- Ti4AlSnC2 (space group P-6m2), neutral vacant Al site, 32-atom cell, chemical potentials of the pure elements: MACE-MPA-0 (machine-learned potential) E_form 2.35 eV
- MgRu2Al3 (space group P4/mmm): HSE06 (remark: doubtful: it includes the strain energy of another functional's geometry) heat of formation -0.67 eV atom⁻¹
- BaCoO3 (space group Cmcm), (100) facet, 5.7 Å slab: r2SCAN+rVV10 E_vac − E_CBM 3.33 eV
- alpha-quartz SiO2 (space group P3221), Re substituting for Si, 1 in 9: TASK (remark: doubtful: differences from other cells or methods may come from unequal k-meshes, smearings or other settings) max. atomic spin moment ms 0.896 μ_B
- Sc3GeN (space group P4/mbm), (100) facet, 6.1 Å slab: HSE06 (remark: doubtful: it includes the strain energy of another functional's geometry) surface energy 1.34 J/m2
- BeP2 (space group C2/c): DD-RSH-CAM calculated max. energy gap near EF 1.571 eV, calculated occupied-unoccupied gap 1.571 eV
- Mn3Fe2Co (space group Cmm2), (010) facet, 7.9 Å slab: PBEsol (remark: doubtful) work function 4.95 eV
- Sc2InF7 (space group Cmmm): r²SCAN cell parameter a 6.534 Å, unit cell dimension b 10.77 Å, cell length c 4.063 Å
- Sc2NiGa, (110) slab, thickness ≈ 9 Å, indices referred to the ordered cell, Co substituted for the outermost Ni: PBEsol calculated energy gap 0.00 eV
- VWCr2 (space group Fm-3m), (110) facet, 4.2 Å slab: r²SCAN density of states within about 0.2 eV of the Fermi energy 1.532 states/eV per atom
- W2N (space group P63/mmc), neutral vacant N site, 24-atom supercell, W-rich conditions: PBEsol E_form 2.52 eV
- 2H delafossite YCuO2, Ta replacing Y, 1 out of 8: PBEsol (remark: doubtful) net μ_spin per cell 0.125 μ_B, max. atomic spin moment ms 0.114 μ_B
- TiPtS4 (space group P-3m1), neutral Pt interstitial, 24-atom cell: GFN1-xTB (tight binding) (remark: doubtful: it relaxed to a cell whose proportions differ from the given one's by over 8%) density of states within about 0.4 eV of the Fermi energy 1.025 states/eV per atom
- Ti6CSb2 (space group Fm-3m), (111) facet, 14.3 Å slab: PBEsol density of states within about 0.2 eV of the Fermi energy 1.074 states/eV per atom
- Ga4As3Sb (space group Cm), Te replacing Sb (site 2 of 2), 1 out of 6: HSE06 (remark: doubtful: it includes the strain energy of another functional's geometry) substitution energy E_sub 0.42 eV
- MgSiO3 post-perovskite (space group Cmcm), Sc substituting for Mg, 1 in 6: TASK net μ_spin per cell 0.999 μ_B, max. atomic spin moment ms 0.815 μ_B
- InAl5N3As3 (space group Cm), Se substituting for As (site 2 of 3), 1 in 9: PBEsol substitution energy E_sub -0.64 eV
- In3Te (space group R-3m), (11-20) facet, 4.1 Å slab: PBEsol surface energy 0.41 J/m2
- Ca2SnSiO6 (space group C2/m): rigid-ion Morse (force field) mean atomic volume 11.0 Å³/atom
- YScRhNi (space group F-43m), neutral Sc on the Rh site, 32-atom cell, chemical potentials of the pure elements: r2SCAN+SOC (remark: doubtful: it includes the strain energy of another functional's geometry) E_form 2.89 eV
- TaVRh6 (space group P4/mmm): HSE06 density of states within about 0.4 eV of the Fermi energy 0.397 states/eV per atom
- Ca3In2As4 (space group C2/m): PBEsol electron band mass 0.29 m_e
- antiperovskite Co3SnC (space group Pm-3m): r²SCAN density of states within about 0.4 eV of the Fermi energy 0.458 states/eV per atom, spin polarization around the Fermi energy -32.93 %, max. atomic spin moment ms 1.002 μ_B
- LaZnF5 (space group C2/c), neutral native Zn interstitial, 28-atom cell, chemical potentials of the pure elements: r2SCAN+rVV10 (remark: doubtful: it includes the strain energy of another functional's geometry) E_form 1.79 eV
- AgBO2 (space group C2/m), neutral native Ag interstitial, simulation box of 32 atoms: r²SCAN displacement d_max of the most displaced host atom 1.332 Å
- RbKAg2Te2 (space group P-3m1), (11-20) facet, 11.8 Å slab: HSE12s valence band maximum below the vacuum level 4.83 eV
- La2Y4Sn3O2 (space group I4/mmm): PBEsol elastic constant C33 135.2 GPa, elastic constant C44 33.41 GPa, Poisson's ratio (Voigt–Reuss–Hill average) 0.263, polycrystalline longitudinal sound velocity 4.631 km/s, polycrystalline shear wave velocity 2.627 km/s, elastic Debye temperature θD 297.8 K
- Sr2PdSn3 (space group Fmmm), Eu replacing Sr (next to 2 Pd and 10 Sn), 12.5% Eu substitution: PBEsol density of states within about 0.4 eV of the Fermi energy 0.687 states/eV per atom, spin polarization around the Fermi energy 34.19 %, net μ_spin per cell 6.825 μ_B, max. atomic spin moment ms 6.831 μ_B
- InAl3P2Sb2 (space group R3m), (11-20) surface, 8.4 Å film: N12-SX calculated lowest direct bandgap 1.879 eV
- HfTiNi2Cu2Ga2 (space group P-4m2), neutral Ga on the Ti site, simulation box of 32 atoms: r2SCAN+SOC density of states within about 0.4 eV of the Fermi energy 0.436 states/eV per atom
- TaNb4CN4 (space group I4mm): PBEsol density of states within about 0.2 eV of the Fermi energy 0.419 states/eV per atom, Hill shear modulus 158.4 GPa, isotropic Young's modulus in the Voigt–Reuss–Hill (VRH) scheme 409.1 GPa, elastic constant C11 552.2 GPa, elastic constant C12 335.0 GPa, elastic constant C13 137.3 GPa
- LiO (space group P-6m2), (11-20) facet, 7.8 Å slab: r2SCAN+D4 E_vac − E_CBM 2.33 eV